Computed values

Q: What does HSE12 give for the (100) surface of MgZrAg (P4/nmm) (11.5 Å film)?
A: The electron work function is 3.34 eV.

Task: estimate the GGA-PBEsol result for a BaMnIrAs₂(100) slab (I4̄m2) (film 3.9 angstroms in thickness) (remark: not the ground state; doubtful).
Answer: electron work function 4.19 eV

Q: What does HSE give for a RuRh₄Al₅(110) slab (P4/mmm) (film 4.2 angstroms in thickness)?
A: The electron work function is 4.77 eV.

Q: What does r²SCAN give for a (100) thin film of SrPtAuSn₂ (slab thickness of about 9 Å, indexed in the ordered cell, Sn atoms nearest the surface replaced with Pb)?
A: The electron work function is 3.83 eV.

Q: What does r²SCAN give for a HfTi₂N₂(100) slab (Immm) (film 4.6 angstroms in thickness)?
A: The electron work function is 3.24 eV.

Q: What does GGA-PBEsol give for the (001) surface of RhSnTe (P21/c) (12.0 Å film)?
A: The electron work function is 4.51 eV.

Q: What does r²SCAN give for a V₂FePt₆(101̄0) slab (P6̄2m) (film 6.4 angstroms in thickness) (remark: not the ground state)?
A: The electron work function is 5.04 eV.

Task: estimate the r²SCAN+SOC result for an Y₂Pd₆Sb₃(101̄0) slab (P6̄2m) (film 6.6 angstroms in thickness).
Answer: electron work function 4.15 eV

Q: What does GGA-PBEsol give for the neutral V_As defect in a sheet of arsenic tritelluride (35-atom supercell) (remark: doubtful)?
A: The electron work function is 5.00 eV.

Task: estimate the r²SCAN result for the (0001) surface of Mg6In8Ga (R-3) (12.2 Å film).
Answer: electron work function 3.95 eV

Q: What does GGA-PBEsol give for a Ti₂Co₂NiSi₄(112̄0) slab (P3̄m1) (film 7.6 angstroms in thickness)?
A: The electron work function is 4.47 eV.

Q: What does GGA-PBEsol give for a Ba₃Sr₄(101) slab (I4/mmm) (film 9.5 angstroms in thickness)?
A: The electron work function is 2.47 eV.

Q: What does TM give for a NbW(001) slab (P4/nmm) (film 6.5 angstroms in thickness)?
A: The electron work function is 4.00 eV.

Q: What does r²SCAN give for an AgInSn₃(001) slab (C2/m) (film 17.4 angstroms in thickness)?
A: The electron work function is 4.14 eV.

Q: What does rVV10 give for a 2D slab of InSb₂Se (R3m) (layer number N = 1) (remark: doubtful)?
A: The electron work function is 5.51 eV.

Task: estimate the r²SCAN+rVV10 result for a Sn₃Ge₄C(112̄0) slab (P3m1) (film 6.1 angstroms in thickness).
Answer: electron work function 4.42 eV

Task: estimate the r²SCAN result for a (112̄0) thin film of RbTeF₆ (roughly 8 angstroms thick, using the ordered phase's crystallographic axes).
Answer: electron work function 7.00 eV

Task: estimate the r²SCAN+SOC result for the (010) surface of CaZr5N6 (C2/m) (9.7 Å film).
Answer: electron work function 2.65 eV

Q: What does HSE12s give for the (10-10) surface of Mo3Co3Al2 (R32) (6.0 Å film)?
A: The electron work function is 4.42 eV.

Q: What does SG4 give for an In₆PSb₅(100) slab (C2/m) (film 12.9 angstroms in thickness)?
A: The electron work function is 4.42 eV.

Task: estimate the HSE result for an Au₈Al(100) slab (C2/m) (film 4.4 angstroms in thickness) (remark: doubtful).
Answer: electron work function 4.80 eV

Task: estimate the r²SCAN+D3(BJ) result for a Cu₂InSn(001) slab (Pmmn) (film 14.3 angstroms in thickness).
Answer: electron work function 3.97 eV

Q: What does GGA-PBEsol give for a Sr₂Cu(101) slab (I4/mcm) (film 7.7 angstroms in thickness)?
A: The electron work function is 2.55 eV.

Q: What does WC give for a SrMg₅Pd₂(010) slab (Immm) (film 12.2 angstroms in thickness)?
A: The electron work function is 2.63 eV.